Calculations on a Cl atom (in Cl4HMo; bonded to Mo; 5.1 Å above the adsorbate-free surface's top heavy atom) of reacted MoOCl4 (split into Cl4Mo (on H) and O (on Si)) on Si(100)-(2×1) with the dangling bond of every dimer atom saturated by one H (areal coverage of 0.85 per square nanometer) with r2SCAN+rVV10 (remark: other products may be lower) yield a bond length Cl-Mo of 2.26 Å.